AgGeTaO5 [C2/c], neutral Ag vacancy, 32-atom cell, from the pure elements
functional: hybrid DFT (HSE06)
remark: doubtful: it includes the strain energy of another functional's geometry
defect formation energy: 1.54 eV

ordered Ga2Se1.5Te1.5 [Cm], neutral missing Se atom (site 2 of 3), 30-atom cell, from the pure elements
functional: DFT (LDA)
remark: doubtful: it includes the strain energy of another functional's geometry
defect formation energy: 2.17 eV

Mo2RhPt [P4/mmm], neutral Pt-on-Mo antisite, 32-atom cell, from the pure elements
functional: DFT (PBEsol)
defect formation energy: 0.18 eV

Ti4BN2 [Cmcm], neutral missing B atom, 42-atom cell, from the pure elements
functional: hybrid DFT (HSE06)
remark: doubtful: it includes the strain energy of another functional's geometry
defect formation energy: 2.12 eV

MoMgO4 [Cmcm], neutral O self-interstitial, 36-atom cell, from the pure elements
functional: rSCAN
remark: doubtful: it includes the strain energy of another functional's geometry
defect formation energy: 1.32 eV

Sn5Ge3Si6 [P1], neutral Sn-on-Si antisite (next to 2 Ge, 1 Si and 1 Sn), 28-atom cell, from the pure elements
functional: DFT (r2SCAN)
defect formation energy: -0.01 eV

RhPdCu6 [P4/mmm], neutral Rh-on-Pd antisite, 32-atom cell, from the pure elements
functional: SG4
remark: doubtful: it includes the strain energy of another functional's geometry
defect formation energy: 0.65 eV

NbTi5CN5 [P3m1], neutral C self-interstitial, 48-atom cell, from the pure elements
functional: hybrid DFT (HSE06)
remark: doubtful: it includes the strain energy of another functional's geometry
defect formation energy: 7.06 eV

SbSBr [C2/m], neutral missing Br atom, 36-atom cell, from the pure elements
functional: HSE06+D3(BJ)
remark: doubtful: it includes the strain energy of another functional's geometry
defect formation energy: 2.85 eV

ZnPdRhFe [F-43m], neutral missing Zn atom, 32-atom cell, from the pure elements
functional: DFT (PBEsol)
defect formation energy: 2.03 eV

Sn2Mg6Sr [P4/mmm], neutral missing Sr atom, 36-atom cell, from the pure elements
functional: r2SCAN+SOC
remark: doubtful: it includes the strain energy of another functional's geometry
defect formation energy: 2.90 eV

BiSbTe3, neutral Te-on-Bi antisite in a sheet, 20-atom cell, from the pure elements
functional: SCAN
remark: doubtful: it includes the strain energy of another functional's geometry
defect formation energy: 1.02 eV

Al2Mo3Ta3C4 [P-3m1], neutral missing Ta atom (3-fold site), 48-atom cell, from the pure elements
functional: DFT (PBEsol)
remark: doubtful: the cell isn't fully relaxed
defect formation energy: 3.46 eV

PdSr2Ge2 [C2/m], neutral missing Ge atom (3-fold site), 30-atom cell, from the pure elements
functional: hybrid DFT (HSE06)
remark: doubtful: it includes the strain energy of another functional's geometry
defect formation energy: 1.56 eV

Cd6SSe2Te3 [Cm], neutral missing Se atom (site 2 of 2), 36-atom cell, from the pure elements
functional: MACE-MPA-0 (machine-learned potential)
defect formation energy: 2.49 eV

BiRh2Ba3O9 [P-3m1], neutral missing Ba atom (site 2 of 2), 30-atom cell, from the pure elements
functional: DFT (PBEsol)
defect formation energy: 7.50 eV

ordered GaTe0.5Se0.25S0.25, neutral missing Ga atom (site 7 of 8) in a sheet, 32-atom cell, from the pure elements
functional: PBEsol+D3
remark: doubtful: it includes the strain energy of another functional's geometry
defect formation energy: 2.80 eV

CrNaCs2F6 [Fm-3m], neutral missing Cs atom, 40-atom cell, from the pure elements
functional: r2SCAN+rVV10
defect formation energy: 5.29 eV

AlPtNb6 [Pm-3], neutral Nb-on-Al antisite, 32-atom cell, from the pure elements
functional: PET-MAD-S 1.6 (machine-learned potential)
defect formation energy: 0.74 eV

Zn6MgSe5Te2 [R3m], neutral missing Se atom (site 5 of 5), 42-atom cell, from the pure elements
functional: DFT (LDA)
remark: doubtful: it includes the strain energy of another functional's geometry
defect formation energy: 4.12 eV

Mg3Cd4ZnO8 [Pmm2], neutral O vacancy (next to 1 Cd and 5 Mg), 32-atom cell, from the pure elements
functional: r2SCAN+D3(BJ)-ATM
remark: doubtful: it includes the strain energy of another functional's geometry
defect formation energy: 5.25 eV

Cu13Ni2 [P-1], neutral C in an interstitial position, 30-atom cell, Cu-rich
functional: DFT (LDA)
remark: doubtful: it includes the strain energy of another functional's geometry
defect formation energy: 1.86 eV

Ga5Al3P5As3 [P1], neutral Al-on-Ga antisite (site 4 of 5), 32-atom cell, from the pure elements
functional: DFT (r2SCAN)
defect formation energy: -0.09 eV

ordered MnClBr0.5I0.5 [Cm], neutral missing Cl atom (site 1 of 2), 24-atom cell, from the pure elements
functional: SOGGA
remark: doubtful: it includes the strain energy of another functional's geometry
defect formation energy: 3.25 eV